Simulation summary

## diamond cubic Si (Fd-3m), Cr on Si's site, charge -1, spin 3/2, about C3v symmetry, nucleus: Cr with 4 Si at 2.43 Å, part of the defect and with the most spin
DD-PBE0 on HSE06 geometries results
remark: not checked against measurements
quadrupole coupling eQVzz/h of ⁵³Cr: 30.6 MHz

## α-cristobalite SiO2(101) surface with 4.9 single silanol groups per nm², O atom (in BCl3HHfO2; bonded to H, B and Hf) of the adsorbed product of the step B-O-H* + HfCl4 → B-O-HfCl3* + HCl (earlier: BCl3 binds at O-H and loses Cl as HCl, then H2O replaces the grafted group's Cl with OH, releasing HCl (twice)), coverage 0.61 per nm²
r²SCAN+rVV10 results
remark: the product may have lower forms
bond length O-H: 0.96 Å
bond length O-B: 1.41 Å
bond length O-Hf: 2.33 Å
height above the adsorbate-free surface's top heavy atom: 1.5 Å

## bare Ru(0001), reaction Hf(NMe2)4 → Hf(NMe2)3* + NMe2* (Hf(NMe2)4 = tetrakis(dimethylamido)hafnium) at a full inhibitor layer of butylphosphonic acid (bound by BuPO3H2 → PC4H10O3* + ½ H2; 5.7 per nm²), 1.57 nm² cell, gas at 10 Pa
transition-state theory on r²SCAN+rVV10 results
remark: not checked against measurements; a structure isn't fully relaxed; a surface atom is drawn up, over an unknown barrier; from a constrained structure, not a true saddle; the final products' energy is unknown; the reference layer relaxed to a lower form; with estimated vibrations
log10 of the net rate per site in s⁻¹, ignoring competing reactions (150 °C): -77.2
log10 of the net rate per site in s⁻¹, ignoring competing reactions (250 °C): -63.7
log10 of the net rate per site in s⁻¹, ignoring competing reactions (350 °C): -54.5

## bare monoclinic-phase ZrO2 (-111) substrate, surface O atom (bonded to 3 Zr, and to Hf of the adsorbate; 0.5 Å below the adsorbate-free surface's top heavy atom; one of 2 alike) beside the adsorbed product of the step Hf(NMe2)4 → Hf(NMe2)3* + NMe2*, coverage 0.75 per nm²
r²SCAN+rVV10 results
remark: the product may have lower forms
shortest bond length O-Zr: 2.22 Å
longest bond length O-Zr: 2.39 Å
bond length O-Hf (to the adsorbate): 2.27 Å

## tetragonal BaTiO3, Fe_Ti
DD-RSH-CAM results
remark: the perfect host is probably unstable at 0 K; this method missed its lab check
highest stable charge: 2 e
lowest stable charge: -2 e

## a-Al2O3 with an OH site density of 7.2 sites/nm², reaction RuCp2 → Ru(C5H5)* + C5H5* (RuCp2 = bis(cyclopentadienyl)ruthenium), 1.11 nm² cell
r²SCAN+rVV10 results
remark: not checked against measurements; one patch of a glass that a learned potential made; the slab has a lower form
reaction energy (from the separated reactants to the adsorbed products, with the surface annealed): 2.02 eV

## gas-phase dissociative ionization e⁻ + MoCp2Me → MoCp2⁺ + CH3 + 2 e⁻
r²SCAN-D4//ωB97X-D3(BJ) results
remark: not checked against measurements
thermochemical threshold energy at 0 K: 7.51 eV

## wurtzite-type GaN with gadolinium substituted on 8.33% of the cation sites, (0001) film at 0% biaxial strain, one quasi-random Ga44Gd4N48 cell, single domain
r²SCAN+rVV10 results
remark: this method missed its lab check
piezoelectric constant d33,f of a clamped film (along its normal): 3.11 pm/V